Calculated properties

| crystal | case | theory | remark | isotropic hyperfine parameter a for ²⁷Al [MHz] | ²⁷Al anisotropic hyperfine constant b (A∥ = a + 2b) [MHz] |
|---|---|---|---|---|---|
| AlN | magnesium–lithium complex (Mg<sub>Al</sub>–Li<sub>Al</sub>), charge 0, spin 3/2, about Cs symmetry, nucleus: Al with 4 N at 1.86 to 1.89 Å, 1.86 Å from the atom with the most spin, mean of 2 alike | HSE06 | the isotropic part lacks core polarization | -9.26 | 0.35 |
| corundum (Al<sub>2</sub>O<sub>3</sub>) | magnesium–chlorine complex (Mg<sub>Al</sub>–Cl<sub>O</sub>), charge +1, spin 1/2, about C1 symmetry, nucleus: Al with 5 O at 1.77 to 2.02 Å and 1 Cl at 2.26 Å, 2.02 Å from the atom with the most spin | DD-PBE0 on HSE06 geometries | this charge is never the stable one; the isotropic part lacks core polarization | -10.2 | 0.85 |